DFT results

Q: What does r2SCAN+rVV10//rev-vdW-DF2 give for the (010) surface of ZrSi2 (Cmcm) (outer planes as cut: Si/Zr/Si2/Zr at depths of 0.0/0.8/2.9/5.0 Å, axes: 3.7 × 14.8 × 3.7 Å) (remark: not checked against measurements)?
A: The workfunction is 4.29 eV.
When ZrSi2 (Cmcm) is measured, the work function is 3.9 eV (approximate mid-value of reported values).

Task: estimate the r²SCAN result for cleavage through a sheet of In on Cu sites in the (111) plane of Cu (Fm-3m) (4.52 In per nm² or 1 per 4 primitive cells of the plane, neutral cell, cut between atomic planes 2.06 Å apart, with In on the relaxed surface after cleaving).
Answer: workfunction (of the face with In) 4.41 eV